With RPBE//rev-vdW-DF2, we obtain for BH2OC(CH3)(CHC(CH3)(O)) adsorbed on Mo(110) (remark: the same calculation in rev-vdW-DF2 missed its lab check on binding energies) a harmonic free energy of adsorption at 10 Pa (200 °C) of 0.07 eV, a harmonic free energy of adsorption at 10 Pa (300 °C) of 0.40 eV and a harmonic free energy of adsorption at 10 Pa (400 °C) of 0.72 eV.